Calculated properties

When Sn₂GeSi (I-42d) is calculated with r2SCAN, the stiffness matrix element C11 is 96.9 GPa, the stiffness matrix element C12 is 40.1 GPa, the stiffness matrix element C13 is 40.3 GPa, the stiffness matrix element C33 is 96.9 GPa, the stiffness matrix element C44 is 49.0 GPa and the stiffness matrix element C66 is 48.9 GPa.
We ran r2SCAN on Ca₂Cu₂SbAs (P-6m2) and found that its stiffness matrix element C11 is 158 GPa, its stiffness matrix element C12 is 50.9 GPa, its stiffness matrix element C13 is 28.2 GPa, its stiffness matrix element C33 is 80.0 GPa and its stiffness matrix element C44 is 33.6 GPa.